{"formula": "VMo3N4", "sg": "P-6m2", "xc": "PET-OMAD-S (machine-learned potential)", "compression modulus [GPa]": 331}